Calculated properties

## Ta3Sb [Pm-3n], r2SCAN structure
r2SCAN + SOC results
product ρλ of resistivity and mean free path (constant mean free path): 48.5 ×10⁻¹⁶ Ω m²